orthorhombic ZnAlPSe(010) surface (space group #31) by r2SCAN+rVV10 => semilocal ionisation energy 5.74 eV, semilocal electron affinity 3.38 eV